Simulation summary

BaAu2SiSeS3 (space group P1) by r²SCAN (remark: signs depend on the cell's orientation) -> second-harmonic coefficient (d13) 8.71 pm/V, second-harmonic coefficient (d12) -7.64 pm/V, second-harmonic coefficient (d33) -3.46 pm/V, second-harmonic coefficient (d32) 3.16 pm/V, second-harmonic coefficient (d16) -2.38 pm/V, second-harmonic coefficient (d23) -1.26 pm/V
ordered PbZr0.75Ti0.25O3 (space group I4mm, tetragonal) by r²SCAN (remark: signs depend on the cell's orientation) -> second-harmonic coefficient (d31) 8.51 pm/V, second-harmonic coefficient (d33) 0.81 pm/V
B3Ba5CNO9 (space group C2221, orthorhombic) by r²SCAN (remark: signs depend on the cell's orientation) -> second-harmonic coefficient (d14) 0.52 pm/V
10H-SZn (space group P63mc, hexagonal) by r²SCAN (remark: signs depend on the cell's orientation) -> second-harmonic coefficient (d33) 11.5 pm/V, second-harmonic coefficient (d31) -5.44 pm/V